| crystal | space group | system | theory | remark | result |
|---|---|---|---|---|---|
| PtGe₂ | Pnnm | - | PET-OMAD-S (machine-learned potential) | without LO-TO splitting | top optical phonon 234 cm⁻¹ |
| ZrVW₂ | P4/mmm | in the NbVW₂ lattice | r2SCAN | - | lowest optical phonon at the zone centre (negative if imaginary) 91.82 cm⁻¹; resistivity from phonons at 300 K (in the basal plane) 17.74 μΩ cm; resistivity from phonons at 300 K (along c) 21.85 μΩ cm; electron-phonon coupling constant λ 0.998; electrons' mean free path at 300 K 3.221 nm |
| CaMnCr₄Se₈ | F4̄3m | under uniaxial strain of +1% in the [111] direction | PBEsol | - | lowest optical phonon at the zone centre (negative if imaginary) 73.30 cm⁻¹ |
| Ag₂CdSiSe₂Te₂ | C2 | - | MACE-MPA-0 (machine-learned potential) | - | bulk modulus 40 GPa |